Calculated properties

[optB88-vdW//rev-vdW-DF2] the reaction Ru(acac)3* → Ru(acac)2* + acac* on Ru(10-15) precovered with 5.9 CO per nm², 1.69 nm² cell, acac: acetylacetonate (remark: the same calculation in rev-vdW-DF2 missed its lab check on clean surfaces' barriers): activation barrier relative to the adsorbed reactant = 0.17 eV, transition-state destabilization relative to the clean surface, both energies referenced to the gas (positive = less stable) = 0.99 eV
[rev-vdW-DF2] reaction Rh(EtCp)(cod)* → Rh(cyclo[CH2CH2CHCHCH2CHCHCH])(EtCp)* + H* on Rh(211) precovered with 1.1 (EtCp) per nm², 1.78 nm² cell, cod: 1,5-cyclooctadiene (remark: this method missed its lab check on clean surfaces' barriers; an adsorbate's ring lies on the surface, and has nearly left its metal): activation barrier relative to the adsorbed reactant = 0.80 eV
[RPBE//rev-vdW-DF2] the reaction BOC(CH3)(CHC(CH3)(O))* → acac* + B* on Mo(111), acac: acetylacetonate: activation barrier relative to the adsorbed reactant = 0.76 eV
[RPBE//rev-vdW-DF2] reaction Ru(acac)3* → Ru(acac)2* + acac* on Al-terminated RuAl(100) precovered with 2.5 CH3 per nm², 1.61 nm² cell, acac: acetylacetonate (remark: DFT didn't follow the whole path): activation barrier relative to the adsorbed reactant = 0.23 eV